| crystal | symmetry | system | theory | remark | result |
|---|---|---|---|---|---|
| wurtzite-derived N₂SiZn | - | (100) surface plane, N-terminated, with ZnSi, N and N beneath, from the bulk band edges | r2SCAN meta-GGA | - | electron affinity 2.54 eV |
| BaFe2OS2 | Pmmn | neutral S vacancy, S-rich | r2SCAN meta-GGA | - | unrelaxed formation energy 4.06 eV; change of net moment 0.0 μB |
| V4WMo3 | Pmmm | (011) surface, ending in VMo over VMo and VW | r2SCAN meta-GGA | - | work function 3.83 eV |
| Co4Pt | I4/m | (121) surface, ending in Co4Pt over Co4Pt | r2SCAN meta-GGA | - | outer atoms move out from slab middle (Co) -0.09 Å; outer atoms move out from slab middle (Pt) 0.06 Å |
| cubic AlAs₈Ga₇ | F4̄3m | As(Al) | DD-RSH-CAM | further charges may be stable | zero phonon line (hole capture at charge 0) 0.97 eV; relaxation energy (hole capture at charge 0) 0.14 eV; mean phonon energy (hole capture at charge 0) 26 meV; lower bound on the Huang Rhys factor (hole capture at charge 0) 5.6; classical barrier to nonradiative capture (hole capture at charge 0) 1.19 eV; emission peak if radiative (hole capture at charge 0) 0.83 eV |
| orthorhombic Ba₄P₃ | Pbam | neutral V(Ba), at (0.23, 0.58, 0), Wyckoff 4g, in the Ba-rich regime | r²SCAN+rVV10 | - | formation energy 3.49 eV |
| tetragonal GeTe₂ | I4̄2d | (100) surface plane, terminated by half a plane of Ge, with 2 Te beneath, from the bulk band edges | HSE06 hybrid DFT | - | electron affinity 4.29 eV |
| rhombohedral O₆Pb₂TiZr | R3m | P(O), 9b (0.18 0.82 0.8), allowed μi giving the lowest defect E_form | r²SCAN with HSE06 band edges | further charges may be stable | formation energy with Fermi level at valence band top (charge +3) 0.29 eV; formation energy with Fermi level at valence band top (charge +2) 3.39 eV; formation energy with Fermi level at valence band top (charge +1) 5.43 eV; formation energy with Fermi level at valence band top (charge 0) 7.87 eV; formation energy with Fermi level at valence band top (charge -1) 9.50 eV |